Task: estimate the PBEsol + Boltzmann transport with a constant mean free path result for tetragonal ZrAl₃ (r2SCAN structure) (remark: the same calculation in r2SCAN missed its lab check).
Answer: Hall carrier density at 295 K from the absolute value of the average Hall coefficient 5.47 ×10²² cm⁻³ and μH/λ at 295 K (mean free path λ in nm) 0.597 cm² V⁻¹ s⁻¹

Task: estimate the LAK + Boltzmann transport with a constant mean free path result for CrB-type YSi (r2SCAN structure, axes c < a < b) (remark: the same calculation in r2SCAN missed its lab check; so anisotropic that a polycrystal's value can lie far from the mean).
Answer: Hall carrier density at 295 K from the absolute value of the average Hall coefficient 4.88 ×10²² cm⁻³ and μH/λ at 295 K (mean free path λ in nm) 0.715 cm² V⁻¹ s⁻¹